- UAuSb2 (space group P4/nmm, tetragonal), ε_biax = +3% in the (001) plane: rVV10 DOS within ~0.4 eV of E_F 1.377 states/eV per atom, largest atomic spin magnetic moment 2.283 Bohr magnetons
- SrGe2I6 (space group C2/m, monoclinic), ε_biax = -1% in the (001) plane: mBEEF calculated band-gap energy 2.61 eV